1. cobalt-doped HfO2, antipolar orthorhombic phase (Pbca), 3.12% of cation sites doped, 1.56% of oxygen sites vacant as compensation, stress-free, one quasi-random Hf31CoO63 cell: LDA (remark: not checked against measurements) relative energy with respect to the ferroelectric Pca2_1 phase -15.4 meV per formula unit
2. monoclinic (P21/c) Hf0.5Zr0.5O2 where Ga and Sc occupy 3.12% and 3.12% of the cation sites and compensating vacancies occupy 1.56% of the O sites, stress-free, one quasi-random Hf15Zr15GaScO63 cell: r2SCAN (remark: not checked against measurements) relative energy with respect to the ferroelectric Pca2_1 phase -53.7 meV per formula unit
3. Ce:HfO2 in the antipolar Pbca phase, 9.38 cation% Ce, stress-free, one quasi-random Hf29Ce3O64 cell: r2SCAN (remark: not checked against measurements) relative energy with respect to the ferroelectric Pca2_1 phase -9.4 meV per formula unit
4. tetragonal polymorph of Hf0.5Zr0.5O2 (P42/nmc) with 12.5% of its cation sites taken by Gd and 12.5% by Nb, stress-free, one quasi-random Hf12Zr12Gd4Nb4O64 cell: HSE06 on r²SCAN+rVV10 geometries (remark: the same calculation in r2SCAN+rVV10 missed its lab check) relative energy with respect to the ferroelectric Pca2_1 phase -20.0 meV per formula unit
5. ZrO2:Al,Ti (antipolar Pbca, Al = 12.5% of cations, Ti = 6.25% of cations, compensating V_O = 3.12% of O sites), stress-free, one quasi-random Zr26Al4Ti2O62 cell: LDA (remark: not checked against measurements) relative energy with respect to the ferroelectric Pca2_1 phase 3.0 meV per formula unit
6. Lu-doped, O-deficient tetragonal HfO2 (P42/nmc) with Lu on 6.25% of cation sites and compensating vacancies on 1.56% of O sites, stress-free, one quasi-random Hf30Lu2O63 cell: HSE06 on r²SCAN+rVV10 geometries (remark: the same calculation in r2SCAN+rVV10 missed its lab check) relative energy with respect to the ferroelectric Pca2_1 phase 43.8 meV per formula unit
7. monoclinic (P21/c) Hf0.5Zr0.5O2 where La and Al occupy 3.12% and 3.12% of the cation sites and compensating vacancies occupy 1.56% of the O sites, stress-free, one quasi-random Hf15Zr15LaAlO63 cell: r²SCAN+rVV10 (remark: not checked against measurements) relative energy with respect to the ferroelectric Pca2_1 phase -20.9 meV per formula unit
8. monoclinic HfO2 of space group P21/c doped with Al at a 3.12% cation-site fraction and F at a 1.56% anion-site fraction, stress-free, one quasi-random Hf31AlO63F cell: PBEsol (remark: not checked against measurements) relative energy with respect to the ferroelectric Pca2_1 phase -60.0 meV per formula unit
9. antipolar Pbca-Hf0.5Zr0.5O2 with 3.12% of the host cations replaced by scandium and 3.12% by tantalum, stress-free, one quasi-random Hf15Zr15ScTaO64 cell: r2SCAN (remark: not checked against measurements) relative energy with respect to the ferroelectric Pca2_1 phase -12.8 meV per formula unit
10. (Al, Ta) co-doped monoclinic HfO2 (P21/c) with 6.25% Al and 6.25% Ta on the cation sites, stress-free, one quasi-random Hf28Al2Ta2O64 cell: LDA (remark: not checked against measurements) relative energy with respect to the ferroelectric Pca2_1 phase -51.8 meV per formula unit
11. tetragonal polymorph of HfO2 (P42/nmc) with 3.12% of its cation sites taken by Lu and 3.12% by Nb, stress-free, one quasi-random Hf30LuNbO64 cell: LDA (remark: the same calculation in r2SCAN+rVV10 missed its lab check) relative energy with respect to the ferroelectric Pca2_1 phase 60.9 meV per formula unit
12. non-polar orthorhombic (Pbcn) HfO2 with Al on 3.12% of the cation sites, Sc on 3.12% of the cation sites and compensating vacancies on 1.56% of the O sites, stress-free, one quasi-random Hf30AlScO63 cell: PBEsol (remark: not checked against measurements) relative energy with respect to the ferroelectric Pca2_1 phase 59.4 meV per formula unit
13. antipolar orthorhombic (Pbca) Hf0.5Zr0.5O2 with La on 12.5% of the cation sites, Ge on 6.25% of the cation sites and compensating vacancies on 3.12% of the O sites, stress-free, one quasi-random Hf13Zr13La4Ge2O62 cell: r2SCAN (remark: not checked against measurements) relative energy with respect to the ferroelectric Pca2_1 phase 7.2 meV per formula unit
14. tetragonal (P42/nmc) ZrO2 with B on 12.5% of the cation sites and compensating vacancies on 3.12% of the O sites, stress-free, one quasi-random Zr28B4O62 cell: LDA (remark: the same calculation in r2SCAN+rVV10 missed its lab check; the polar phase is strongly distorted; the tetragonal cell is distorted, and is tetragonal only on average) relative energy with respect to the ferroelectric Pca2_1 phase 30.2 meV per formula unit
15. monoclinic P21/c Hf0.5Zr0.5O2 with 6.25% cation-site La doping and 1.56% of O sites vacant for charge compensation, stress-free, one quasi-random Hf15Zr15La2O63 cell: LDA (remark: not checked against measurements) relative energy with respect to the ferroelectric Pca2_1 phase -16.0 meV per formula unit
16. Fe-doped, O-deficient tetragonal HfO2 (P42/nmc) with Fe on 18.8% of cation sites and compensating vacancies on 4.69% of O sites, stress-free, one quasi-random Hf26Fe6O61 cell: HSE06 on r²SCAN+rVV10 geometries (remark: the same calculation in r2SCAN+rVV10 missed its lab check; the tetragonal cell is distorted, and is tetragonal only on average) relative energy with respect to the ferroelectric Pca2_1 phase -20.1 meV per formula unit